formula  case  method  remark  result
surface reaction Ir(MeNC(Me)NMe)(CO)2(a) → Ir(CH3NC(CH3)NCH2)(CO)2(a) + H(a) on Ir(111) with a preadsorbed C2H5 density of 5.0 nm⁻²  1.61 nm² cell, Me-amd: N,N'-dimethylacetamidinate  RPBE//rev-vdW-DF2  -  TS energy vs. gas-phase reactant 3.00 eV; transition-state energy relative to that on the clean surface, both referenced to the gas phase 3.18 eV
the reaction Mo(CH2CHCHCH2)3* → Mo(CH2CHCHCH2)2* + CH2CHCHCH2* on Mo(110) precovered with 11.4 O per nm²  1.75 nm² cell  optB88-vdW//rev-vdW-DF2  the same calculation in rev-vdW-DF2 missed its lab check on clean surfaces' barriers; the layer has a lower arrangement that the search missed; the barrier may be far too high, as the path may not begin at the reactant's lowest pose; the layer rearranges into a higher form than its reference, and a lower one may exist; any barrier to entering the layer is left out; only an estimate, as no saddle converged  TS energy vs. gas-phase reactant -0.04 eV